Computed values

compound & symmetry & functional & calculated direct band gap [eV] \\
\hline
CsLiMgS2 & C2/m & evGW0@r2SCAN & 5.288 \\
RbTlI$_{2}$O$_{6}$ & Pm, #6 & HSE06 & 4.055 \\
BaLuO2Cl & P4mm & HSE06 & 4.903 \\
yttrium indium oxide (YInO$_{3}$) & Pnma, #62 & HISS+SOC & 5.343 \\